[LAK on r2SCAN geometries] amorphous oxide with a metal composition of In:Ga:Zn = 1:3:2, In atom (neighbours O at 2.07, 2.07, 2.16, 2.18 and 2.26 Å; nearest metal Ga at 2.89 Å; 5.34 Å from the defect) at an O vacancy holding one H (charge 0; as H on metal; the missing O was bonded to 2 Ga and 1 Zn; nearest metals Ga at 2.0 Å, Zn at 2.0 Å, Ga at 2.1 Å, Ga at 3.4 Å and Zn at 3.9 Å) (remark: not checked against measurements; a learned potential made the glass; the isotropic part lacks core polarization; this form is never the stable one in HSE06): ¹¹⁵In isotropic hyperfine coupling constant = 63.7 MHz, principal value of A(¹¹⁵In) with the smallest magnitude = 62.3 MHz, middle eigenvalue of the In-115 hyperfine matrix (ordered by magnitude) = 62.9 MHz, A_max(¹¹⁵In) (hyperfine principal value of largest magnitude) = 65.9 MHz